First-principles data

We ran HSE06@PBE on MgCaGe (F-43m) (-3% biaxial strain in the (111) plane, other dimensions held) and found that its computed smallest direct gap is 1.648 eV. We ran DFT (PBE) on In4AuPt (R-3m) (+0.75% biaxial strain in the (0001) plane) and found that its density of states within about 0.2 eV of the Fermi level is 0.347 states/eV per atom, its energy relative to the unstrained cell is 0.748 meV/atom and its mean in-plane stress, positive in tension is 0.698 GPa.